First-principles data

[rev-vdW-DF2] adsorbate-free Mo(110), band of the C-H stretch of CH bonded to two C and Mo (one mode per cell) at the reacting site before the step C5H5* + H* → CpH (earlier: CpH dissociates at a bond to H), computational cell 1.1 nm² in area: mean length of the stretching bonds = 1.090 Å
[DFT (PBEsol)] silicon (100)-(2×1) surface with one OH group and one hydrogen atom per dimer and the groups lined up on one side of the row, band of the Hf-O stretch of O bonded to Hf and Si (mixed with the motion of the slab's own bonds; Si-O stretch of O bonded to Hf and Si; one mode per cell) at the reacting site after the step O-H* + Hf(NEtMe)4 → O-Hf(NEtMe)3* + HNEtMe, computational cell 1.2 nm² in area (remark: the product may have lower forms): mean length of the stretching bonds = 1.959 Å
[r²SCAN+rVV10] amorphous InGaZnO₄ with 6.9 OH/nm², band of the Ga-O stretch of OH bonded to Ga (one mode per cell) at the reacting site after the step O-H* + O-ZnEt* → (O)2Zn* + C2H6 (earlier: ZnEt2 binds at O-H and loses Et as C2H6), computational cell 1.2 nm² in area (remark: one small patch, and a learned potential made the glass; the product may have lower forms): mean length of the stretching bonds = 1.823 Å, Cartesian force constant between the bond's two atoms (along the bond) = 16.5 eV/Å², share of the named motion in the band = 74 %
[DFT (PBEsol)] β-Si₃N₄(0001) with NH₂ and NH coverages of 6.0 and 6.0 nm⁻², band of the N-H stretch of hydrogen-bonded NH2 bonded to Hf and Si (one mode per cell) at the reacting site before the step N-HfCl3* + N2H4 → N-HfCl2(NHNH2)* + HCl (earlier: HfCl4 binds at N-H and loses Cl as HCl), computational cell 1.5 nm² in area: mean length of the stretching bonds = 1.041 Å
[DFT (PBEsol)] 4H-SiC(0001), with one OH on each top Si atom, band of the O-H stretch of hydrogen-bonded OH bonded to Si (the 2nd highest in wavenumber of 3 such; one mode per cell) at the reacting site after the step O-H* + HfCl4 → O-HfCl3* + HCl, 1.0 nm² cell (remark: an idealized termination; the product may have lower forms): mean length of the stretching bonds = 0.993 Å
[DFT (PBEsol)] Q³ α-cristobalite SiO₂(101) surface (4.9 SiOH nm⁻²), band of the O-H stretch of weakly hydrogen-bonded OH bonded to Si (the lower in wavenumber of 2 such; one mode per cell) at the reacting site before the step Hf-O-H* + TiCl4 → Hf-O-TiCl3* + HCl (earlier: HfCl4 binds at O-H and loses Cl as HCl, then H2O replaces the grafted group's Cl with OH, releasing HCl (three times)), computational cell 1.6 nm² in area: mean length of the stretching bonds = 0.985 Å
[r²SCAN+rVV10] (2×2)-O/Ir(111), 0.25 ML in fcc hollow sites, band of the antisymmetric Pt-C stretch of CH bonded to two C and Pt (mixed with the skeletal bend at CH bonded to two C and Pt; one mode per cell) at the reacting site after the step Pt(MeCp)Me3 → C9H15Pt* + H* (Pt(MeCp)Me3 dissociates at a C-H bond of the ring's methyl), computational cell 1.0 nm² in area (remark: the product may have lower forms): mean length of the stretching bonds = 2.346 Å, Cartesian force constant between the bond's two atoms (along the bond) = 2.7 eV/Å², share of the named motion in the band = 30 %
[DFT (PBEsol)] amorphous HfO₂ with 6.7 OH/nm², band of the O-H stretch of weakly hydrogen-bonded OH bonded to two Hf (the lower in wavenumber of 2 such; one mode per cell) at the reacting site before the step O-H* + O-HfCl3* → (O)2HfCl2* + HCl (earlier: HfCl4 binds at O-H and loses Cl as HCl), computational cell 1.2 nm² in area (remark: one small patch, and a learned potential made the glass): mean length of the stretching bonds = 0.984 Å